Simulation summary

r2SCAN with HSE06 band edges run on kyanite-type Al2GeO5, Co atom occupying an Al lattice site (CoAl), on the 2i (0.04, 0.32, 0.3) site finished: donor level (0/+) above Ev = 1.44 eV, donor level (0/+) below Ec = 4.60 eV, acceptor level (-/0) above Ev = 3.88 eV, acceptor level (-/0) below Ec = 2.15 eV
r2SCAN+rVV10 with HSE06 band edges run on BaMg5Bi4 (space group P-3m1), interstitial Mg, in the growth that favours it most (remark: further charges may be stable) finished: formation energy (EF = Eg/2) = 0.41 eV
r2SCAN+U+rVV10 run on C4H12N2O10P2V2 (space group P21/c, #14), (011) face, O termination above H finished: empty surface state depth below EC = 0.50 eV, mean in-plane tensile surface stress = 0.6 N/m
r2SCAN+rVV10 run on rock-salt SnSb (space group Fm-3m), (110) surface, ending in half a plane of SnSb over SnSb finished: mean in-plane tensile surface stress = 0.6 N/m
hybrid DFT (HSE06) run on strontium tellurate (space group Pbcn, #60), Cl atom occupying an O lattice site (ClO), on the 8d position, fractional coordinates 0.21, 0.33, 0.13 finished: transition level (-/+) above Ev = 2.81 eV, transition level (-/+) below Ec = 1.51 eV
r2SCAN+rVV10 with HSE06 band edges run on YBiSe3 (space group P21/m, #11) finished: p-type Fermi-level pinning energy relative to the valence band maximum = 0.51 eV, n-type doping limit (E_CBM − EF) = 0.33 eV
r2SCAN+U run on BaSrFe4O8 (space group P-31m, #162), (0001) face, half a layer of BaO2 termination above 2 Fe finished: sphere-integrated magnetic moment of the topmost iron atoms = 3.62 μ_B
DFT (r2SCAN) run on Zr4NbGa3 (space group I4/mcm, #140), (101) face, Zr termination above Ga finished: WF = 3.63 eV
DFT (r2SCAN) run on CaTe2O5 (space group P21/c, #14), (010) face, O (out of TeO) termination above Ca, Te, Te (out of TeO) and O, from the bulk band edges finished: CBM depth below vacuum = 2.27 eV
hybrid DFT (HSE06) run on monoclinic zirconia, Mg–Ge complex (MgZr–GeZr) (remark: the host may rearrange around Ge_Zr–Mg_Zr(0)) finished: total spin moment for q = 0 = 0 μ_B
hybrid DFT (HSE06) run on Bi2MgO4 (space group C2/m, #12), Al atom occupying a Mg lattice site (AlMg) finished: donor level (0/+) above Ev = 3.22 eV, donor level (0/+) below Ec = 0.01 eV
DD-RSH-CAM run on MgGeTe2 (space group R-3m, #166), Li atom occupying a Mg lattice site (LiMg) finished: acceptor level (-/0) above Ev = 0.00 eV, acceptor level (-/0) below Ec = 0.51 eV
DFT (r2SCAN) run on zirconium monosulfide (space group I41md, #109), (103) face, Zr termination above ZrS, from the bulk band edges finished: CBM depth below vacuum = 3.57 eV
hybrid DFT (HSE06) run on Ba2MgBi2 (space group Cmc21, #36), (100) face, Ba2MgBi2 termination above Ba2MgBi2, from the bulk band edges finished: ionisation energy = 3.75 eV
r2SCAN with HSE06 band edges run on Y6WO12 (space group R-3), O vacancy, site 18f at 0.03 0.22 0.4 (remark: further charges may be stable) finished: double donor level (+/2+) above Ev = 3.48 eV, double donor level (+/2+) below Ec = 1.05 eV
r2SCAN with HSE06 band edges run on Cu2Ga2SeS3 (space group C2, #5), N atom occupying a S lattice site (NS), Wyck. 2b, frac. coords. 0 0.24 0.5 (remark: further charges may be stable) finished: full width at half maximum of the emission band at 300 K for electron capture at charge 0 = 0.22 eV
r2SCAN with HSE06 band edges run on MgGaF5 (space group C2221, #20), Er atom occupying a Mg lattice site (ErMg) (remark: 4f levels left out) finished: donor level (0/+) above Ev = 6.84 eV, donor level (0/+) below Ec = 1.50 eV
DFT (r2SCAN) run on Y6PdZn5 (space group Immm, #71), (001) face, Y2Zn2 termination above Y2PdZn finished: displacement of surface yttrium atoms away from the middle of the slab = 0.04 Å, displacement of surface zinc atoms away from the middle of the slab = -0.16 Å
r2SCAN with HSE06 band edges run on MgBeSe2 (space group I-42d, #122), Mg vacancy (VMg) (remark: further charges may be stable) finished: number of unpaired electrons per defect of charge +2 = 0.00, number of unpaired electrons per defect of charge 0 = 0.00, number of unpaired electrons per defect of charge -1 = 1, number of unpaired electrons per defect of charge -2 = 0.00
DFT (r2SCAN) run on Ba3SrN2F2 (space group Cm, #8), neutral N vacancy (VN), Wyckoff 2a, (x, y, z) = (0.61, 0, 0.87), N-rich chemical potentials finished: E_f (unrelaxed) = 2.99 eV
DFT (r2SCAN) run on Ti2V2C3 (space group C2/m, #12), Ti/V site exchange, charge: 0 finished: site-exchange energy for two neighboring atoms = 0.39 eV
DFT (r2SCAN) run on LuPt2Si2 (space group P4/nmm, #129), (001) face, Lu termination above Pt and, on the other side, Si termination above 2 Pt finished: mean surface excess energy per unit area = 1.76 J/m^2, half the trace of the mean surface stress tensor (tensile positive) = 0.1 N/m
r2SCAN+rVV10 run on Ge0.114Pb0.886Te (space group Fm-3m, #225), chemically disordered alloy finished: cell volume per atom = 33.6 Å3/atom
DFT (r2SCAN) run on TaCo4Ga3 (space group I4/mmm), (101) surface, ending in half a plane of Ga over Co, Ga, Co and Ta finished: WF = 4.74 eV
r2SCAN with HSE06 band edges run on Ga3Al2P3S3 (space group Pmm2), Al on Ga's site, site 2h at 0.5 0.17 0.49, in the growth that favours it most (remark: Its formation energy is below zero at every Fermi level, so either the crystal takes up this defect in bulk, or a competing phase that would limit it isn't listed) finished: defect formation energy of the 0 charge state for EF at the valence band edge = -0.14 eV
DFT (r2SCAN) run on Co2Mn0.75Ta0.25Al (space group Fm-3m, #225), chemically disordered alloy finished: ΔE_mix = -12.2 meV per atom, interaction parameter of mixing Ω_mix = -0.260 eV per shared site, net spin moment ms = 0.88 μB per atom, crystal density = 8.14 g/cm^3, (V − V_Vegard)/V_Vegard = 0.5 %
r2SCAN with HSE06 band edges run on Mg3BN3 (space group No. 123), samarium dopant on a magnesium site, 1a site at x = 0, y = 0, z = 0, growth conditions giving the lowest defect formation energy (remark: further charges may be stable) finished: defect formation energy of the +1 charge state for EF at the valence band edge = 0.32 eV, defect formation energy of the -1 charge state for EF at the valence band edge = 2.87 eV
DFT (r2SCAN) run on Sc3Ni4Ge4 (space group Immm, #71), (100) face, Sc3Ni4Ge4 termination above Sc3Ni4Ge4 finished: WF = 4.31 eV
DFT (r2SCAN) run on rock-salt silver chloride, (100) face, AgCl termination above AgCl, from the bulk band edges finished: CBM depth below vacuum = 4.22 eV [measured: AgCl (Fm-3m): electron affinity 3 eV]
hybrid DFT (HSE06) run on ZnAs2O4 (space group P21/c), (001) surface, ending in O over As2O, from the bulk band edges finished: CBM depth below vacuum = 1.81 eV
DFT (r2SCAN) run on hexagonal lanthanum oxide, vacancy-assisted diffusion of substitutional Y on La sites, triply negative finished: migration barrier within the (0 0 1) plane = 1.92 eV, maximum saddle-point energy of jumps in which the solute moves = 1.92 eV, upper bound on the 3D migration barrier = 2.08 eV
DFT (r2SCAN) run on FeTa3S6 (space group P6322, #182), (0001) face, half a layer of Fe termination above 3 S finished: sphere-integrated magnetic moment of the topmost iron atoms = 2.92 μ_B